DFT results

reaction RhCp(CO)2* → Rh(CO)2* + (Cp)* on Rh(111) precovered with 5.7 NH per nm², 1.57 nm² of surface per periodic cell by harmonic transition-state theory on optB88-vdW//rev-vdW-DF2 (remark: the same calculation in rev-vdW-DF2 missed its lab check on clean surfaces' barriers; the barrier may be too high, as the path starts above the reactants' lowest state; DFT didn't follow the whole path; may be too fast, as any rise to the separated fragments isn't counted) => log10 of the forward rate constant in s⁻¹ (200 °C) 2.6, log10 of the forward rate constant in s⁻¹ (300 °C) 4.4, log10 of the forward rate constant in s⁻¹ (400 °C) 5.7, log10 of the reaction probability per collision from the gas (300 °C, if the layer doesn't block it) 0.0
elementary step SiBr2Cl2* + * → SiBrCl2* + Br* on tetragonal MoSi2(112) with Si termination by harmonic transition-state theory on RPBE//rev-vdW-DF2 (remark: the reactant is unbound in this method, so this means little) => log10 of the forward rate constant in s⁻¹ (200 °C) 5.4, log10 of the forward rate constant in s⁻¹ (300 °C) 6.7, log10 of the forward rate constant in s⁻¹ (400 °C) 7.5
the reaction Ti(CH3)(Cp)* → Ti(Cp)* + CH3* on N/Ti-terminated TiN(100) by harmonic transition-state theory on r²SCAN+rVV10//rev-vdW-DF2 (remark: the same calculation in rev-vdW-DF2 missed its lab check on barriers; the saddle has no imaginary mode on a rigid slab) => log10 of the forward rate constant in s⁻¹ (200 °C) -0.2, log10 of the forward rate constant in s⁻¹ (300 °C) 2.2, log10 of the forward rate constant in s⁻¹ (400 °C) 3.8, log10 of the backward rate constant in s⁻¹ (300 °C, per site at unit coverages) 10.1
the reaction cyclo[CH2CH2CH2CHCH]* → cyclo[CH2CH2CHCHCH]* + H* on Al-terminated Al3Ta(110) by harmonic transition-state theory on RPBE//rev-vdW-DF2 (remark: the reactant is unbound in this method, so this means little) => log10 of the forward rate constant in s⁻¹ (200 °C) 1.3, log10 of the forward rate constant in s⁻¹ (300 °C) 3.4, log10 of the forward rate constant in s⁻¹ (400 °C) 4.8
the reaction Ru(CH3C(CH2)CH3)Cl(CO)3* → RuCl(CO)3* + CH3C(CH2)CH3* on Al-terminated RuAl(100) by harmonic transition-state theory on rev-vdW-DF2 (remark: this method missed its lab check on barriers; only an estimate, as no saddle converged) => log10 of the forward rate constant in s⁻¹ (200 °C) 11.1, log10 of the forward rate constant in s⁻¹ (300 °C) 11.6, log10 of the forward rate constant in s⁻¹ (400 °C) 12.0, log10 of the backward rate constant in s⁻¹ (300 °C, per site at unit coverages) 4.6
the reaction NiI* → Ni* + I* on Ni(111) by harmonic transition-state theory on rev-vdW-DF2 (remark: this method missed its lab check on barriers) => log10 of the forward rate constant in s⁻¹ (200 °C) 10.9, log10 of the forward rate constant in s⁻¹ (300 °C) 11.1, log10 of the forward rate constant in s⁻¹ (400 °C) 11.3, log10 of the backward rate constant in s⁻¹ (300 °C, per site at unit coverages) 11.7
reaction Cu(acac)2* → Cu(CH3C(O)CHC(CH2)O)(acac)* + H* on Al-terminated θ-CuAl2(001) precovered with 1.1 acac per nm², 1.83 nm² cell, acac: acetylacetonate by harmonic transition-state theory on RPBE//rev-vdW-DF2 (remark: it may split as it lands; may be too fast, as any rise to the separated fragments isn't counted) => log10 of the forward rate constant in s⁻¹ (200 °C) 1.9, log10 of the forward rate constant in s⁻¹ (300 °C) 3.6, log10 of the forward rate constant in s⁻¹ (400 °C) 4.9
Ir(211): cyclo[CH(CH2CH3)CH2CH2CH2CH2]* → cyclo[C(CH2CH3)CH2CH2CH2CH2]* + H* by harmonic transition-state theory on optB88-vdW//rev-vdW-DF2 (remark: the same calculation in rev-vdW-DF2 missed its lab check on barriers) => log10 of the forward rate constant in s⁻¹ (200 °C) 7.7, log10 of the forward rate constant in s⁻¹ (300 °C) 8.5, log10 of the forward rate constant in s⁻¹ (400 °C) 9.1, log10 of the backward rate constant in s⁻¹ (300 °C, per site at unit coverages) 3.9, log10 of the reaction probability per collision from the gas (300 °C) 0.0